Computed values

Crystal & Symmetry & Case & Theory & Result \\
\hline
Hf$_2$SnS$_3$Se$_3$ & - & atomically thin sheet, under an in-plane biaxial strain of +3% & DFT-r2SCAN & average nearest-neighbour interatomic distance 2.617 Å; vertical height h between the lowest and highest atoms 3.181 Å; shortest bond length from Hf to its first coordination sphere 2.552 Å; distance from hafnium to the furthest atom in its first coordination sphere 2.708 Å \\
ZrWGe$_2$ & Pmmn, #59 & cell parameters taken from ZrTiGe$_2$ & DFT-PBEsol & average nearest-neighbour interatomic distance 2.652 Å; W-site bond length averaged over the 10 nearest neighbours 2.845 Å \\
Ta$_2$NbN$_3$ & P$\bar{6}$, #174 & +1% biaxial strain in (10$\bar{1}$0), no Poisson relaxation & DFT-PBEsol & average nearest-neighbour interatomic distance 2.083 Å; shortest bond length from N to its first coordination sphere 2.037 Å; distance from nitrogen to the furthest atom in its first coordination sphere 2.186 Å \\
SnCdSTe & R3m, #160 & cell parameters taken from SnGeSTe & rev-vdW-DF2 & average nearest-neighbour interatomic distance 2.883 Å; Cd-site bond length averaged over the 6 nearest neighbours 2.919 Å \\
NbRuB & P$\bar{6}$2m, #189 & +3% uniaxial deformation along [11$\bar{2}$0], cell otherwise fixed & DFT-PBE & average nearest-neighbour interatomic distance 2.374 Å; shortest bond length from Ru to its first coordination sphere 2.237 Å; distance from ruthenium to the furthest atom in its first coordination sphere 2.833 Å \\
TiO$_2$ & Fm$\bar{3}$m, #225 & cell parameters taken from ZrO$_2$ & DFT-PBE & average nearest-neighbour interatomic distance 2.216 Å; Ti-site bond length averaged over the 8 nearest neighbours 2.216 Å \\
CuAgEu2As2 & #187 & fixed Eu2AgCuP2 cell & DFT-PBEsol & average nearest-neighbour interatomic distance 2.627 Å; As-site bond length averaged over the 3 nearest neighbours 2.400 Å \\
BiVBr$_6$ & - & atomically thin sheet, +3% uniaxial strain along the shortest lattice vector, other dimensions fixed & DFT-PBE & average nearest-neighbour interatomic distance 2.606 Å; vertical height h between the lowest and highest atoms 3.025 Å; shortest bond length from Bi to its first coordination sphere 2.884 Å; distance from bismuth to the furthest atom in its first coordination sphere 2.907 Å \\
ZrSnS$_2$Se$_2$ & P$\bar{3}$m1, #164 & cell parameters taken from ZrTiS$_2$Se$_2$ & PBE+D3(BJ) & average nearest-neighbour interatomic distance 2.592 Å; Sn-site bond length averaged over the 6 nearest neighbours 2.648 Å \\
VSn$_2$S$_6$ & - & atomically thin sheet, under an in-plane biaxial strain of +2% & DFT-PBEsol & average nearest-neighbour interatomic distance 2.463 Å; vertical height h between the lowest and highest atoms 2.963 Å; shortest bond length from Sn to its first coordination sphere 2.546 Å; distance from tin to the furthest atom in its first coordination sphere 2.626 Å \\
TaMoS$_2$Se$_2$ & P$\bar{6}$m2, #187 & +3% biaxial strain in (0001), no Poisson relaxation & PBE+D3(BJ) & average nearest-neighbour interatomic distance 2.524 Å; shortest bond length from Mo to its first coordination sphere 2.461 Å; distance from molybdenum to the furthest atom in its first coordination sphere 2.461 Å \\
Tl$_{12}$NFBr$_8$ & P4/m, #83 & sheared by +1.5% between the [001] and [100] axes & DFT-PBE & average nearest-neighbour interatomic distance 2.939 Å; shortest bond length from Br to its first coordination sphere 3.253 Å; distance from bromine to the furthest atom in its first coordination sphere 3.513 Å \\